Calculated properties

compound & space group & case & theory & E_form [eV] \\
\hline
NiBi2PtO6 & R3 & neutral H interstitial, 30-atom cell, from the pure elements & DFT (r2SCAN) & 0.7 \\